With MACE-MPA-0+D3(BJ) (machine-learned potential), we obtain for Mg4SnSiO8 (F-43m) a formation energy from the elements of -2.72 eV atom⁻¹. With DFT (LDA), we obtain for monoclinic titanium trisulfide (No. 11) (remark: doubtful: it includes the strain energy of another functional's geometry) a formation energy from the elements of -1.20 eV atom⁻¹. With DFT (r2SCAN), we obtain for rhombohedral Br6 Ge1 Mg1 (No. 146) (remark: doubtful: it includes the strain energy of another functional's geometry) a formation energy from the elements of -1.08 eV atom⁻¹. With DFT-PBE, we obtain for monoclinic Hf1 S4 V1 (No. 12) (remark: doubtful: it includes the strain energy of another functional's geometry) a formation energy from the elements of -1.22 eV atom⁻¹. With AM05, we obtain for zinc-blende SiGe (remark: doubtful: it includes the strain energy of another functional's geometry) a formation energy from the elements of 0.02 eV atom⁻¹. Calculations on monoclinic Ga2 In4 Se5 Te1 (No. 8) with optB88-vdW yield a formation energy from the elements of -0.52 eV atom⁻¹. With DFT (LDA), we obtain for a free-standing 2D crystal of 1T-titanium diselenide (number of layers: 1) (remark: doubtful: it includes the strain energy of another functional's geometry) a formation energy from the elements of -1.11 eV atom⁻¹. With PET-OMat-S (machine-learned potential), we obtain for AlBPN (I212121) a formation energy from the elements of -0.45 eV atom⁻¹. Calculations on orthorhombic Hf1 N6 Nb2 Ti1 Zr2 (No. 38) with DFT-PBEsol yield a formation energy from the elements of -1.67 eV atom⁻¹. With DFT-PBEsol, we obtain for tetragonal Al1 In1 Li2 Se4 (No. 82) a formation energy from the elements of -0.95 eV atom⁻¹. Calculations on orthorhombic Ge4 Si4 Ta1 Ti2 V1 (No. 21) with PET-OMat-S (machine-learned potential) yield a formation energy from the elements of -0.39 eV atom⁻¹. With r2SCAN+SOC, we obtain for orthorhombic Mo1 Te4 W1 (No. 31) (remark: doubtful: it includes the strain energy of another functional's geometry) a formation energy from the elements of -0.16 eV atom⁻¹. Calculations on rhombohedral F3 H6 La2 Y1 (No. 166) with DFT-PBEsol yield a formation energy from the elements of -1.66 eV atom⁻¹. With MACE-MPA-0 (machine-learned potential), we obtain for K3TaNbSbO9 (Amm2) a formation energy from the elements of -2.37 eV atom⁻¹. Calculations on monoclinic S2 Se2 Sn1 Zr1 (No. 6) with PBE+D3(BJ) yield a formation energy from the elements of -0.93 eV atom⁻¹. Calculations on Al5InN6 (C2/m) with vdW-DF-cx yield a formation energy from the elements of -1.21 eV atom⁻¹. Calculations on tetragonal Au2 Ca2 Pb1 (No. 127) with DFT (LDA) yield a formation energy from the elements of -0.75 eV atom⁻¹. Calculations on NbWS4 (Cm) with SevenNet-l3i5 (machine-learned potential) (remark: doubtful: it includes the strain energy of another functional's geometry) yield a formation energy from the elements of -0.89 eV atom⁻¹. Calculations on monoclinic iridium ditelluride (No. 12) with DFT-PBE (remark: doubtful: it includes the strain energy of another functional's geometry) yield a formation energy from the elements of -0.29 eV atom⁻¹. Calculations on a free-standing 2D crystal of monoclinic Mo2 S3 Se3 W1 (No. 8) (number of layers: 1) with PBE+D3(BJ) yield a formation energy from the elements of -0.71 eV atom⁻¹. With PET-MAD-S 1.6 (machine-learned potential), we obtain for orthorhombic Ca1 Ga2 Pb2 Zr1 (No. 38) a formation energy from the elements of -0.32 eV atom⁻¹. Calculations on monoclinic S2 Se1 Te1 Zn4 (No. 6) with PBE+D3 (remark: doubtful: it includes the strain energy of another functional's geometry) yield a formation energy from the elements of -0.67 eV atom⁻¹. With vdW-DF-cx, we obtain for monoclinic Ge1 N4 Si2 (No. 9) (remark: doubtful: it includes the strain energy of another functional's geometry) a formation energy from the elements of -0.89 eV atom⁻¹. With DFT (r2SCAN), we obtain for Ba4Y2ScInSe10 (Cm) a formation energy from the elements of -2.08 eV atom⁻¹. Calculations on a free-standing 2D crystal of monoclinic S3 Se1 Sn2 (No. 8) (number of layers: 1) with PET-OMAD-S+D3(BJ) (machine-learned potential) yield a formation energy from the elements of -0.41 eV atom⁻¹. Calculations on a free-standing 2D crystal of rhombohedral Sb2 Se2 Te1 (No. 160) (number of layers: 1) with DFT (LDA) (remark: doubtful: it includes the strain energy of another functional's geometry) yield a formation energy from the elements of -0.15 eV atom⁻¹. With PBE+D3(BJ), we obtain for rhombohedral In2 S1 Se1 (No. 160) a formation energy from the elements of -0.53 eV atom⁻¹. With DFT (r2SCAN), we obtain for monoclinic C2 Si2 Sn1 (No. 8) a formation energy from the elements of 0.56 eV atom⁻¹. Calculations on hexagonal As2 Au1 Ba2 Pt1 (No. 187) with DFT (r2SCAN) (remark: doubtful: it includes the strain energy of another functional's geometry) yield a formation energy from the elements of -1.11 eV atom⁻¹. Calculations on IrRh2Sn (I4/mmm) with DFT-PBEsol yield a formation energy from the elements of -0.16 eV atom⁻¹. With DFT (r2SCAN), we obtain for HfTi3N4 (C2/m) (remark: doubtful: it includes the strain energy of another functional's geometry) a formation energy from the elements of -1.91 eV atom⁻¹. Calculations on CaCu5-type lanthanum pentanickel with optB86b-vdW yield a formation energy from the elements of -0.30 eV atom⁻¹. When it is measured, the formation enthalpy is -158.9 kJ/mol, or -0.2745 eV/atom (CaCu5 type).